[r²SCAN] Co1 Ge2 Sc1 Zr1 (C2/m), neutral antisite Co on the Sc sublattice (CoSc), 30-atom supercell: mean outward displacement of first-shell atoms from the defect site = -0.027 Å, displacement d_max of the most displaced host atom = 0.089 Å
[MACE-MPA-0 (machine-learned potential)] ordered CdS₀.₅Te₀.₅ (Cm): atomic volume = 31 Å3/atom